First-principles data

gaseous ZnMeEt, name: ethyl(methyl)zinc by binary-encounter-Bethe (BEB) theory on G0W0 levels//ωB97X-D3(BJ) (remark: not checked against measurements) → total electron-impact ionization cross section Q$_{ion}$(10 eV) 0.141 Å², total electron-impact ionization cross section Q$_{ion}$(12 eV) 0.556 Å², total electron-impact ionization cross section Q$_{ion}$(15 eV) 1.86 Å², total electron-impact ionization cross section Q$_{ion}$(20 eV) 4.58 Å², total electron-impact ionization cross section Q$_{ion}$(30 eV) 8.55 Å², total electron-impact ionization cross section Q$_{ion}$(50 eV) 11.8 Å²